{"formula": "Al3CuGe2Sc3", "sg": "#189", "xc": "r2SCAN+rVV10", "bulk modulus [GPa]": 104}